Simulation summary

[PET-OMat-S (machine-learned potential)] hcp germanium (0001), 5.0 Å thick film: surface energy per unit area = 0.27 J m-2; vs observed: Ge (Fd-3m): surface energy 1.06 J/m² ({111} implied)
[AM05] α-molybdenum disilicide (100), 8.0 Å thick film (remark: doubtful: it includes the strain energy of another functional's geometry): surface energy per unit area = 2.97 J m-2
[DFT-LDA] rock-salt AgBr (Fm-3m), (001) surface, 8.8 Å film (remark: doubtful: it includes the strain energy of another functional's geometry): surface energy per unit area = 0.34 J m-2
[PET-OMAD-S (machine-learned potential)] trigonal In2NP (11-20) (P3m1), 7.8 Å thick film: surface energy per unit area = 0.49 J m-2